Computed values

formula	system	functional	remark	result
non-crystalline InGaZnO4 carrying 6.9 OH per nm² of surface	surface O atom (bonded to Zn and Ga, and to Zr of the adsorbate; 0.5 Å below the adsorbate-free surface's top heavy atom) beside reacted Zr(NEtMe)4 (turned into C12H33N4Zr (with H from the slab, on Ga and O)), adsorbed at an areal density of 0.43/nm²	r²SCAN+rVV10	one small patch, and a learned potential made the glass; the surface is metastable, as it has a lower form; other products may be lower	internuclear distance of the oxygen-zinc bond 1.88 angstrom; internuclear distance of the oxygen-gallium bond 1.96 angstrom; O–Zr bond length to the adsorbate 2.08 angstrom
hydroxylated wurtzite ZnO(0001) with a bridging OH density of 5.6 × 10¹⁴ cm⁻²	surface O atom (bonded to Zn, and to Ta of the adsorbate; accepting an H bond from O; 0.6 Å above the adsorbate-free surface's top heavy atom) beside reacted TaCl5 (split into Cl4Ta (on O and Zn) and Cl (on Zn)), adsorbed at an areal density of 0.92/nm²	r²SCAN+rVV10	the slab has an unscreened polarization field; other products may be lower	internuclear distance of the oxygen-zinc bond 1.96 angstrom; O–Ta bond length to the adsorbate 1.81 angstrom; H···acceptor distance of the hydrogen bond accepted from O 1.80 angstrom